Simulation summary

Formula & Case & Functional & Remark & ¹⁷O QCC (C_Q) [MHz] \\
\hline
amorphous InGaZnO$_4$ quenched at 270 K/ps & O atom (bonded to 2 Ga and 1 Zn; 3.69 Å from the defect) at interstitial H (charge +1; as a hydroxyl; nearest metals Ga at 2.5 Å, In at 2.7 Å, Zn at 3.0 Å, In at 3.2 Å and Ga at 3.6 Å) & HSE06 on r²SCAN geometries & such values missed their lab check; a learned potential made the glass & 4.74 \\